Crystal & Case & Functional & Total energy per atom referenced to zero strain [meV per atom] & Mean biaxial stress (tension positive) [GPa] \\
\hline
SC16 gallium arsenide & under biaxial strain of +2.25% in the (111) plane, other dimensions fixed & bond-order (force field) & 9.685 & 3.693 \\